compound  symmetry  case  functional  calculated electronic band gap [eV]
SnZn2GeN4  I-4  +1% uniaxial strain along [001], other dimensions held  PBEsol+D3(BJ)  0.90